- HfSiO4 (space group P2): PBEsol (remark: doubtful) average first-shell bond length around the Hf site 2.006 Å
- HfSi2CGe2 (space group Cm): r2SCAN average first-shell bond length around the Hf site 2.193 Å
- Hf2WPtSi4 (space group Pm): PBE average first-shell bond length around the Hf site 2.882 Å
- Hf4BNS2 (space group P-3m1), on the lattice of Ti4BNS2: PBEsol (remark: doubtful: the result may have an error that comes from the set-up or the analysis) average first-shell bond length around the Hf site 2.270 Å